First-principles data

HSE06 on r2SCAN geometries gives a Zn atom (bonded to 4 O; 3.96 Å from the defect) at interstitial H (charge +1; as a hydroxyl; nearest metals Ga at 2.4 Å, Zn at 2.5 Å, Zn at 2.6 Å, Zn at 2.8 Å and Ga at 2.9 Å) in amorphous indium gallium zinc oxide with an atomic ratio of In:Ga:Zn = 1:1:2 (remark: such values missed their lab check; a learned potential made the glass) a quadrupole coupling C_Q of ⁶⁷Zn of -30.3 MHz. RPBE on rescaled PBEsol geometries predicts that an unsupported nanowire of diameter 0.48 nm with its axis along [100], made of cobalt [Fm-3m, No. 225] (6 atoms per repeat) has a density of states at the Fermi level of 0.869 states/(eV atom). GGA-PBEsol gives tetragonal (P42/nmc) ZrO2 with Gd on 12.5% of the cation sites and F on 6.25% of the anion sites (stress-free, one quasi-random Zr28Gd4O60F4 cell) (remark: the same calculation in r2SCAN+rVV10 missed its lab check; the tetragonal cell is distorted, and is tetragonal only on average) a mean static permittivity (at fixed strain) of 42.1, a lowest principal static permittivity (at fixed strain) of 23.1, a middle principal static permittivity (at fixed strain) of 49.3 and a highest principal static permittivity (at fixed strain) of 53.9. r²SCAN predicts that an O atom (bonded to 2 In and 2 Zn; 3.19 Å from the defect) at an O vacancy holding one H (charge -1; as H on metal; the missing O was bonded to 2 In and 1 Zn; nearest metals In at 1.6 Å, In at 1.8 Å, Zn at 2.3 Å, In at 3.2 Å and In at 3.3 Å) in In-Zn-O in the amorphous phase (In:Zn at. ratio 1:1) (remark: not checked against measurements; a learned potential made the glass; the structure isn't a minimum in HSE06; it may ionize in a larger cell; metals trap two of the electrons, and in HSE06 such forms are almost never as stable as charge +1; without the cell's charged background, about 0.2 eV higher per unit of positive charge; with the core hole its sign may differ) has an initial-state O 1s binding-energy shift (relative to its element's mean in the defect-free film) of 0.12 eV and an initial-state O 1s binding-energy shift (relative to the same atom without the defect) of -0.12 eV.